Task: estimate the HSE12s result for GaNaK2H6 (Fm-3m, #225) (remark: doubtful: the cell and its end members may not have kept one structure).
Answer: ΔE_mix vs. Fm-3m K3GaH6 and Fm-3m Na3GaH6 -68.17 meV atom⁻¹

Task: estimate the DFT-HSE06 result for GaNa2KH6 (Fm-3m, #225) (remark: doubtful: the cell and its end members may not have kept one structure).
Answer: ΔE_mix vs. Fm-3m K3GaH6 and Fm-3m Na3GaH6 113.7 meV atom⁻¹